Crystal	Symmetry	System	Method	Result
Bi2Se2Te	-	sheet, two layers, parallel, Se over Se	PBE+D3(BJ)	interlayer binding energy E_b of the two sheets 0.218 J/m^2
rhombohedral CoPt2Ni2	R3m	-	PET-OMat-S (machine-learned potential)	compression modulus 212 GPa